First-principles data

At the r2SCAN meta-GGA level, Hf₂TiN₂(20-1) (C2/m) shows an E_surf of 1.78 J/m^2. At the r2SCAN+rVV10 level, chalcopyrite BeSnAs₂(110) shows an E_surf of 0.97 J/m^2. According to r2SCAN meta-GGA, the (111) surface of Cu3FeS4 (I-42m) has an E_surf of 0.60 J/m^2. According to r2SCAN meta-GGA, t-aluminum trifluoride(201) has an E_surf of 1.27 J/m^2. According to r2SCAN meta-GGA, the (0001) surface of Lu4Mg3O9 (R32) has an E_surf of 1.34 J/m^2. According to r2SCAN+rVV10, ordered AlSb₀.₅As₀.₅(103) (I-42d) has an E_surf of 1.01 J/m^2. At the r2SCAN+rVV10 level, the (103) surface of Cu3GeTe4 (I-42m) shows an E_surf of 0.62 J/m^2. According to r2SCAN+rVV10, ordered In₀.₈₇₅Ga₀.₁₂₅P(331) (F-43m) (remark: may be polar) has an E_surf of 1.04 J/m^2. At the r2SCAN meta-GGA level, Cr₃FeAs₄(111) (P2/m) shows an E_surf of 1.19 J/m^2. At the r2SCAN meta-GGA level, the (111) surface of NaPd4Cd8 (I4/mmm) shows an E_surf of 0.88 J/m^2. At the r2SCAN meta-GGA level, Hf₅Ge₃(0001) (P6₃/mcm) shows an E_surf of 1.89 J/m^2. At the r2SCAN meta-GGA level, HfCuGe₂(103) (P4/nmm) shows an E_surf of 1.53 J/m^2.